Hf3Ti2BeSb3 (P6_3/mcm), no spin; r2SCAN+rVV10; formation enthalpy: -0.63 eV atom⁻¹